DFT results

According to r2SCAN meta-GGA, copper indium diselenide (CuInSe2) (P-4m2, No. 115) has an E − E(I-42d) of 2.94 meV/atom.